Q: What does transition-state theory on rev-vdW-DF2//r2SCAN+rVV10 give for the reaction O-Si(OEt)3* + H2O → O-Si(OH)(OEt)2* + EtOH (co-reactant's ligand exchange; following O-H* + Si(OEt)4 → O-Si(OEt)3* + EtOH; the grafted Si is bonded to one O of the surface) on a-InGaZnO4 surface, OH coverage 6.9 nm⁻² (slab model with a 1.16 nm² lateral cell) (remark: r2SCAN+rVV10 missed its lab check on barriers; one patch of a glass that a learned potential made; the barrier may be largely the molecule's release from another site)?
A: The log k (base 10, s⁻¹) referenced to the adsorbed state, T = 300 °C is 1.6 and the log k (base 10, s⁻¹) referenced to the adsorbed state, T = 400 °C is 3.2.

Task: estimate the transition-state theory on RPBE//r2SCAN+rVV10 result for the etch step (*N)SiF3 + HF(g) + NH3(g) → *NH + NH3(g) + SiF4(g) (HF breaking the last Si-N back bond, with NH3 as the proton's relay; once the site has reacted with 2 HF) on (0001)-oriented β-Si3N4 covered by OH and NH species at respective areal densities of 6.0 and 6.0 per nm² (simulation box with 1.50 nm² in-plane area) (remark: r2SCAN+rVV10 missed its lab check on barriers; a lower adsorbed state, with the proton already passed, may exist; a proton is already shared or passed in the adsorbed state; the surface is metastable, as it has a lower form).
Answer: decadic logarithm of the barrier-crossing rate constant in s⁻¹ from the adsorbed state at 25 °C -13.2, decadic logarithm of the barrier-crossing rate constant in s⁻¹ from the adsorbed state at 250 °C -2.2 and decadic logarithm of the barrier-crossing rate constant in s⁻¹ from the adsorbed state at 600 °C 3.7

Q: What does transition-state theory on RPBE//r2SCAN+rVV10 give for the reaction SbH* → Sb* + H* (decomposition of an adsorbed fragment; the group's H moves to a surface Si atom that is two bonds from its site) bridging the two atoms of one dimer (Si and Si) on otherwise uncovered silicon (001) surface with 2×1 periodicity (slab model with a 2.36 nm² lateral cell) (remark: r2SCAN+rVV10 missed its lab check on barriers)?
A: The log10 of the rate coefficient for crossing the barrier, in s⁻¹, at 400 °C is 10.2, the log10 of the rate coefficient for crossing the barrier, in s⁻¹, at 600 °C is 10.8, the log10 of the rate coefficient for crossing the barrier, in s⁻¹, at 800 °C is 11.2 and the log10 of the rate coefficient for crossing the barrier, in s⁻¹, at 1000 °C is 11.4.

Task: estimate the transition-state theory on r2SCAN+rVV10 result for the reaction TiCl3* → TiCl2* + Cl* (further dissociation; following TiCl4 → TiCl3* + Cl*; the grafted Ti is bonded to three Ir of the surface) on bare Ir(111) (1.02 nm² cell) (remark: not checked against measurements).
Answer: log10 of the rate coefficient for crossing the barrier, in s⁻¹, at 100 °C 6.3, log10 of the rate coefficient for crossing the barrier, in s⁻¹, at 200 °C 7.6, log10 of the rate coefficient for crossing the barrier, in s⁻¹, at 300 °C 8.5 and log10 of the rate coefficient for crossing the barrier, in s⁻¹, at 400 °C 9.1

Q: What does transition-state theory on RPBE//r2SCAN+rVV10 give for the reaction Cl* + H* → HCl(g) (recombinative desorption) at the two atoms of one dimer (Si-Cl and Si-H) on H-precovered Si(001)-(2×1), reaction site excepted, with one As atom as the nearest non-bonded top-layer neighbour of like type (As left uncapped by H, simulation cell 2.36 nm² in area) (remark: r2SCAN+rVV10 missed its lab check on barriers; the products lie above the transition state; the saddle may be that of another motion)?
A: The log10 of the rate coefficient for crossing the barrier, in s⁻¹, at 400 °C is -4.1, the log10 of the rate coefficient for crossing the barrier, in s⁻¹, at 600 °C is 0.2, the log10 of the rate coefficient for crossing the barrier, in s⁻¹, at 800 °C is 3.0 and the log10 of the rate coefficient for crossing the barrier, in s⁻¹, at 1000 °C is 4.8.

Task: estimate the transition-state theory on rev-vdW-DF2//r2SCAN+rVV10 result for the reaction S-H* + MoO2Cl2 → S-MoO2Cl* + HCl (first ligand exchange) on zinc-blende ZnS(110), with one H2S for each top Zn, a third of them split into SH and H (slab model with a 1.22 nm² lateral cell) (remark: r2SCAN+rVV10 missed its lab check on barriers; the reference surface relaxed to a lower form).
Answer: log k (base 10, s⁻¹) referenced to the adsorbed state, T = 300 °C 7.0 and log k (base 10, s⁻¹) referenced to the adsorbed state, T = 400 °C 7.8

Q: What does transition-state theory on rev-vdW-DF2//r2SCAN+rVV10 give for the reaction Al (second layer) + Si (top layer) → Al (top layer) + Si (second layer) (direct exchange between the top two layers; the two bonded atoms swap places directly, with no adatom or vacancy to help) on adsorbate-free Si(001)-(2×1) strained biaxially by −1.5% in the surface plane (slab model with a 2.29 nm² lateral cell) (remark: not checked against measurements; the reference surface relaxed to a lower form)?
A: The log10 of the rate coefficient for crossing the barrier, in s⁻¹, at 400 °C is 5.6, the log10 of the rate coefficient for crossing the barrier, in s⁻¹, at 600 °C is 7.4, the log10 of the rate coefficient for crossing the barrier, in s⁻¹, at 800 °C is 8.6 and the log10 of the rate coefficient for crossing the barrier, in s⁻¹, at 1000 °C is 9.4.

Task: estimate the transition-state theory on r2SCAN+rVV10 result for the etch step (*Ge)2(*GeF)GeF → (*Ge)2GeF2 + *Ge (F moving from its neighbour; once the site has reacted with 1 F2) on clean Ge(100)-p(2×2) with buckled dimers (periodic surface cell, 1.28 nm² in area) (remark: this method missed its lab check on barriers).
Answer: log10 of the rate coefficient for barrier crossing in s⁻¹ at 25 °C -10.8, log10 of the rate coefficient for barrier crossing in s⁻¹ at 250 °C -0.6 and log10 of the rate coefficient for barrier crossing in s⁻¹ at 600 °C 4.8

Q: What does transition-state theory on r2SCAN+rVV10 give for the reaction HfCl4 → HfCl3* + Cl* (dissociative adsorption) on unpassivated GaN(10-10) surface (slab model with a 0.99 nm² lateral cell) (remark: this method missed its lab check on barriers)?
A: The log k (base 10, s⁻¹) referenced to the adsorbed state, T = 100 °C is 8.8, the log k (base 10, s⁻¹) referenced to the adsorbed state, T = 200 °C is 9.7, the log k (base 10, s⁻¹) referenced to the adsorbed state, T = 300 °C is 10.3 and the log k (base 10, s⁻¹) referenced to the adsorbed state, T = 400 °C is 10.7.

Q: What does transition-state theory on rev-vdW-DF2//r2SCAN+rVV10 give for the reaction O-H* + SiH3(NiPr2) → O-SiH3* + HNiPr2 (first ligand exchange) on amorphous SiO2 with 4.1 OH per nm² (1.45 nm² cell) (remark: r2SCAN+rVV10 missed its lab check on barriers; one patch of a glass that a learned potential made; the products lie above the transition state; the reference surface relaxed to a lower form)?
A: The log k (base 10, s⁻¹) referenced to the adsorbed state, T = 100 °C is 8.2, the log k (base 10, s⁻¹) referenced to the adsorbed state, T = 200 °C is 9.0, the log k (base 10, s⁻¹) referenced to the adsorbed state, T = 300 °C is 9.6 and the log k (base 10, s⁻¹) referenced to the adsorbed state, T = 400 °C is 9.9.

Q: What does transition-state theory on HSE06-D3(BJ)//r2SCAN+rVV10 give for the etch step *Hf + *OH + HBr(g) → *Hf-Br + H2O(g) (HBr turning OH into H2O; once the site has reacted with 1 HBr) on clean monoclinic HfO2(-111) surface (periodic surface cell, 1.31 nm² in area) (remark: not checked against measurements; the products lie above the transition state)?
A: The common logarithm of the elementary-step rate constant in s⁻¹ at 25 °C, referenced to the adsorbed state is 10.5, the common logarithm of the elementary-step rate constant in s⁻¹ at 250 °C, referenced to the adsorbed state is 11.3 and the common logarithm of the elementary-step rate constant in s⁻¹ at 600 °C, referenced to the adsorbed state is 11.7.

Q: What does transition-state theory on r2SCAN+rVV10 give for the reaction H* + H* → H2(g) (recombinative desorption) at the two atoms of one dimer (Ge-H and Ge-H) on otherwise clean pseudomorphic Ge0.875Sn0.125(001)-2×1 on Ge (−1.9% in-plane strain) (slab model with a 2.56 nm² lateral cell) (remark: this method missed its lab check on barriers; a higher saddle may lie on the way; one random arrangement of the alloy; other bonds change too; the surface rearranged as it relaxed)?
A: The log10 of the rate coefficient for crossing the barrier, in s⁻¹, at 300 °C is -2.8, the log10 of the rate coefficient for crossing the barrier, in s⁻¹, at 400 °C is -0.3 and the log10 of the rate coefficient for crossing the barrier, in s⁻¹, at 500 °C is 1.5.

Q: What does transition-state theory on r2SCAN+rVV10 give for the reaction CH3* → CH2* + H* (decomposition of an adsorbed fragment; the group's H moves to a surface C atom that is two bonds from its site) at two neighbouring top atoms (C-CH3 and bare C) on otherwise H-covered 4H-SiC(000-1) (0.98 nm² cell) (remark: this method missed its lab check on barriers)?
A: The log10 of the rate coefficient for crossing the barrier, in s⁻¹, at 1100 °C is 8.5, the log10 of the rate coefficient for crossing the barrier, in s⁻¹, at 1350 °C is 9.3 and the log10 of the rate coefficient for crossing the barrier, in s⁻¹, at 1600 °C is 9.8.

Task: estimate the transition-state theory on r2SCAN+rVV10 result for the reaction Si2H6(g) → Si2H5* + H* (dissociative adsorption) at two bonded surface atoms (bare Ge and bare Ge) on otherwise hydrogen-covered silicon (110) surface (slab model with a 1.25 nm² lateral cell) (remark: this method missed its lab check on barriers).
Answer: log k (base 10, s⁻¹) referenced to the adsorbed state, T = 800 °C 9.1 and log k (base 10, s⁻¹) referenced to the adsorbed state, T = 1000 °C 9.6

Task: estimate the transition-state theory on rev-vdW-DF2//r2SCAN+rVV10 result for the etch step *MoCl4 + *Cl → MoCl5(g) (the Mo is an adatom, and takes Cl from the terrace) on Cl-covered Mo(110) (5.4 Cl atoms per nm² on the terrace) (periodic surface cell, 1.12 nm² in area) (remark: not checked against measurements; the products lie above the transition state).
Answer: log10 of the rate coefficient for barrier crossing in s⁻¹ at 25 °C -0.2, log10 of the rate coefficient for barrier crossing in s⁻¹ at 250 °C 5.4 and log10 of the rate coefficient for barrier crossing in s⁻¹ at 600 °C 8.4

Q: What does transition-state theory on HSE06-D3(BJ)//r2SCAN+rVV10 give for the reaction O-H* + O-Mg(C5H5)* → (O)2Mg* + CpH (later ligand exchange; following O-H* + MgCp2 → O-Mg(C5H5)* + CpH; the grafted Mg is bonded to one O and two OH of the surface) on OH-terminated α-Al2O3(0001) with a bridging-OH coverage of 15.3 per nm² (slab model with a 1.37 nm² lateral cell) (remark: r2SCAN+rVV10 missed its lab check on barriers; the products lie above the transition state)?
A: The log10 of the rate coefficient for crossing the barrier, in s⁻¹, at 100 °C is 1.8, the log10 of the rate coefficient for crossing the barrier, in s⁻¹, at 200 °C is 4.1, the log10 of the rate coefficient for crossing the barrier, in s⁻¹, at 300 °C is 5.5 and the log10 of the rate coefficient for crossing the barrier, in s⁻¹, at 400 °C is 6.6.

Task: estimate the transition-state theory on r2SCAN+rVV10 result for the reaction In (adatom) + Sb (top layer) → In (top layer) + Sb (adatom) (an adatom's exchange into the top layer) on clean Si(001)-2×1 whose outermost atomic layer is Sb (slab model with a 2.36 nm² lateral cell) (remark: not checked against measurements; its electronic state is in doubt).
Answer: log10 of the rate coefficient for crossing the barrier, in s⁻¹, at 400 °C 3.3, log10 of the rate coefficient for crossing the barrier, in s⁻¹, at 600 °C 5.3, log10 of the rate coefficient for crossing the barrier, in s⁻¹, at 800 °C 6.5 and log10 of the rate coefficient for crossing the barrier, in s⁻¹, at 1000 °C 7.3

Q: What does transition-state theory on rev-vdW-DF2//r2SCAN+rVV10 give for the reaction SiH2Cl2(g) → SiH2Cl* + Cl* (dissociative adsorption; SiH2Cl goes to the P atom and Cl to the Si atom) at the two atoms of one dimer (bare Si and bare P) on otherwise H-terminated Si(001)-(2×1) (slab model with a 2.36 nm² lateral cell) (remark: r2SCAN+rVV10 missed its lab check on barriers; a barrierless path may exist)?
A: The log k (base 10, s⁻¹) referenced to the adsorbed state, T = 800 °C is 7.8 and the log k (base 10, s⁻¹) referenced to the adsorbed state, T = 1000 °C is 8.5.

Task: estimate the transition-state theory on r2SCAN+rVV10 result for the reaction C (adatom) + Si (top layer) → C (top layer) + Si (adatom) (an adatom's exchange into the top layer) on clean Si0.75Ge0.25(001)-(2×1) strained to Si (−1.0%) (slab model with a 2.36 nm² lateral cell) (remark: not checked against measurements; one random arrangement of the alloy).
Answer: log10 of the rate coefficient for crossing the barrier, in s⁻¹, at 400 °C 5.3, log10 of the rate coefficient for crossing the barrier, in s⁻¹, at 600 °C 7.1, log10 of the rate coefficient for crossing the barrier, in s⁻¹, at 800 °C 8.2 and log10 of the rate coefficient for crossing the barrier, in s⁻¹, at 1000 °C 9.0

Q: What does transition-state theory on ωB97M-V//r2SCAN+rVV10 give for the reaction O-H* + O-Zr(NEtMe)3* → (O)2Zr(NEtMe)2* + HNEtMe (later ligand exchange; following O-H* + Zr(NEtMe)4 → O-Zr(NEtMe)3* + HNEtMe; the grafted Zr is bonded to two O of the surface) on hydroxylated monoclinic ZrO2(-111) with 4.5×10¹⁴ cm⁻² bridging OH groups (slab model with a 1.33 nm² lateral cell) (remark: r2SCAN+rVV10 missed its lab check on barriers; the products lie above the transition state)?
A: The log10 of the rate coefficient for crossing the barrier, in s⁻¹, at 100 °C is -3.5, the log10 of the rate coefficient for crossing the barrier, in s⁻¹, at 200 °C is 0.0, the log10 of the rate coefficient for crossing the barrier, in s⁻¹, at 300 °C is 2.4 and the log10 of the rate coefficient for crossing the barrier, in s⁻¹, at 400 °C is 4.0.

Q: What does transition-state theory on RPBE//r2SCAN+rVV10 give for the reaction RuCp2 → Ru(C5H5)* + C5H5* (dissociative adsorption) on clean tantalum (110) surface (slab model with a 1.23 nm² lateral cell) (remark: r2SCAN+rVV10 missed its lab check on barriers; a higher saddle may lie on the way; the saddle covers only a later part of the step)?
A: The log₁₀ of the first-order rate constant for crossing the barrier from an intermediate, in s⁻¹, at 100 °C is 10.4, the log₁₀ of the first-order rate constant for crossing the barrier from an intermediate, in s⁻¹, at 200 °C is 11.0, the log₁₀ of the first-order rate constant for crossing the barrier from an intermediate, in s⁻¹, at 300 °C is 11.4 and the log₁₀ of the first-order rate constant for crossing the barrier from an intermediate, in s⁻¹, at 400 °C is 11.7.

Q: What does transition-state theory on r2SCAN+rVV10 give for the etch step *RuO2Cl + *Cl → RuO2Cl2(g) (the Ru is an adatom, and takes Cl from the terrace) on Cl-covered Ru(0001) (6.0 Cl atoms per nm² on the terrace) (periodic surface cell, 1.01 nm² in area) (remark: not checked against measurements; the products lie above the transition state; the saddle may be that of another motion)?
A: The log10 of the rate coefficient for barrier crossing in s⁻¹ at 25 °C is 11.2, the log10 of the rate coefficient for barrier crossing in s⁻¹ at 250 °C is 11.7 and the log10 of the rate coefficient for barrier crossing in s⁻¹ at 600 °C is 12.0.

Q: What does transition-state theory on ωB97M-V//r2SCAN+rVV10 give for the reaction H* + H* → H2(g) (recombinative desorption) at neighbouring atoms of two dimers in one row (Si-H and Si-H) on strained Si0.75Ge0.25(001)-(2×1):H, lattice-matched in plane to Si (strain −1.0%) (slab model with a 2.36 nm² lateral cell) (remark: r2SCAN+rVV10 missed its lab check on barriers; one random arrangement of the alloy)?
A: The log10 of the rate coefficient for crossing the barrier, in s⁻¹, at 400 °C is -6.8, the log10 of the rate coefficient for crossing the barrier, in s⁻¹, at 600 °C is -1.9, the log10 of the rate coefficient for crossing the barrier, in s⁻¹, at 800 °C is 1.1 and the log10 of the rate coefficient for crossing the barrier, in s⁻¹, at 1000 °C is 3.2.

Q: What does transition-state theory on r2SCAN+rVV10 give for the reaction HfCl4 → HfCl3* + Cl* (dissociative adsorption) on bare beta-Ga2O3(010) (slab model with a 1.37 nm² lateral cell) (remark: this method missed its lab check on barriers)?
A: The log k (base 10, s⁻¹) referenced to the adsorbed state, T = 100 °C is 10.0, the log k (base 10, s⁻¹) referenced to the adsorbed state, T = 200 °C is 10.6, the log k (base 10, s⁻¹) referenced to the adsorbed state, T = 300 °C is 10.9 and the log k (base 10, s⁻¹) referenced to the adsorbed state, T = 400 °C is 11.1.

Q: What does transition-state theory on ωB97M-V//r2SCAN+rVV10 give for the etch step *Al + *NH2 + HCl(g) + H2O(g) → *Al-Cl + H2O(g) + NH3(g) (HCl turning NH2 into NH3, with H2O as the proton's relay) on (0001) surface of AlN with three quarters of the topmost aluminum atoms capped by NH2 and the remainder by NH3 (periodic surface cell, 1.00 nm² in area) (remark: not checked against measurements; the polar slab has an unscreened field)?
A: The log10 of the first-order rate constant in s⁻¹ for barrier crossing from an intermediate at 25 °C is -8.4, the log10 of the first-order rate constant in s⁻¹ for barrier crossing from an intermediate at 250 °C is 1.1 and the log10 of the first-order rate constant in s⁻¹ for barrier crossing from an intermediate at 600 °C is 6.2.

Task: estimate the transition-state theory on HSE06-D3(BJ)//r2SCAN+rVV10 result for the reaction O-H* + O-Ti(OiPr)3* → (O)2Ti(OiPr)2* + iPrOH (later ligand exchange; following O-H* + Ti(OiPr)4 → O-Ti(OiPr)3* + iPrOH; the grafted Ti is bonded to one O and one OH of the surface) on hydroxylated anatase TiO2(001), with 4.7 terminal OH per nm² (1.28 nm² cell) (remark: r2SCAN+rVV10 missed its lab check on barriers; the products lie above the transition state).
Answer: log10 of the rate coefficient for crossing the barrier, in s⁻¹, at 100 °C 11.7, log10 of the rate coefficient for crossing the barrier, in s⁻¹, at 200 °C 12.0 and log10 of the rate coefficient for crossing the barrier, in s⁻¹, at 300 °C 12.1

Q: What does transition-state theory on rev-vdW-DF2//r2SCAN+rVV10 give for the reaction PH3(g) → PH2* + H* (dissociative adsorption; PH2 goes to the Ga atom and H to the Ge atom) at the two atoms of one dimer (bare Ge and bare Ga) on 2×1 reconstruction of the clean Ge(001) surface (slab model with a 2.56 nm² lateral cell) (remark: r2SCAN+rVV10 missed its lab check on barriers; the adsorbed state is at another site)?
A: The log k (base 10, s⁻¹) referenced to the adsorbed state, T = 300 °C is 3.3, the log k (base 10, s⁻¹) referenced to the adsorbed state, T = 400 °C is 4.6 and the log k (base 10, s⁻¹) referenced to the adsorbed state, T = 500 °C is 5.7.

Task: estimate the transition-state theory on RPBE//r2SCAN+rVV10 result for the reaction MoO2Cl* → MoO2* + Cl* (further dissociation; following MoO2Cl2 → MoO2Cl* + Cl*; the grafted Mo is bonded to three Cu of the surface) on clean copper (111) surface (slab model with a 0.88 nm² lateral cell) (remark: not checked against measurements).
Answer: log10 of the rate coefficient for crossing the barrier, in s⁻¹, at 100 °C -3.9, log10 of the rate coefficient for crossing the barrier, in s⁻¹, at 200 °C -0.3, log10 of the rate coefficient for crossing the barrier, in s⁻¹, at 300 °C 2.0 and log10 of the rate coefficient for crossing the barrier, in s⁻¹, at 400 °C 3.7

Q: What does transition-state theory on rev-vdW-DF2//r2SCAN+rVV10 give for the ligand transfer F* + Si(CH3)4 → CH3* + SiF(CH3)3, which hands CH3 to a top Mg atom (originally bonded to 5 F) on MgF2(110) (1.58 nm² cell) (remark: r2SCAN+rVV10 missed its lab check on barriers)?
A: The common logarithm of the elementary-step rate constant in s⁻¹ at 150 °C, referenced to the adsorbed state is -15.6, the common logarithm of the elementary-step rate constant in s⁻¹ at 250 °C, referenced to the adsorbed state is -10.1 and the common logarithm of the elementary-step rate constant in s⁻¹ at 350 °C, referenced to the adsorbed state is -6.3.

Task: estimate the transition-state theory on ωB97M-V//r2SCAN+rVV10 result for the reaction O-H* + Si2Cl6 → O-Si(SiCl3)Cl2* + HCl (first ligand exchange; SiCl3 = trichlorosilyl) on hydroxylated bixbyite In2O3(111) (3.4 bridging OH nm⁻²) (slab model with a 1.78 nm² lateral cell) (remark: r2SCAN+rVV10 missed its lab check on barriers; other bonds change too).
Answer: log k (base 10, s⁻¹) referenced to the adsorbed state, T = 100 °C 4.9, log k (base 10, s⁻¹) referenced to the adsorbed state, T = 200 °C 6.4, log k (base 10, s⁻¹) referenced to the adsorbed state, T = 300 °C 7.4 and log k (base 10, s⁻¹) referenced to the adsorbed state, T = 400 °C 8.0